Calculations on tetragonal yttrium oxyiodide [P4/nmm] with r2SCAN+U, at the excited state's structure yield a depth of the Ce³⁺ 5d level below the conduction band minimum of 0.54 eV.
With r2SCAN+U, at the excited state's structure, we obtain for tetragonal Cs2NaYBr6 [I4/m] a depth of the Ce³⁺ 5d level below the conduction band minimum of 1.05 eV.
Calculations on Ca3Gd9Al13Si7O44N4 [C2] with PBEsol, at the excited state's structure yield a depth of the Ce³⁺ 5d level below the conduction band minimum of 0.64 eV.